{"formula": "Na5ReO6", "sg": "C2/m", "xc": "r²SCAN", "energy offset between the first and second valence bands [eV]": 0.00}
{"formula": "Ti3ICl7", "sg": "Cm", "xc": "r2SCAN+U+rVV10 shifted to the HSE06 gap", "theoretical absorption onset relative to the band gap [eV]": 0.08, "direct absorption edge (α = 10 μm⁻¹) [eV]": 1.25, "α_dir(589 nm) [per μm]": 0.42, "limiting efficiency of a 0.5-micrometre-thick solar cell based on the direct absorption spectrum [%]": 23.3}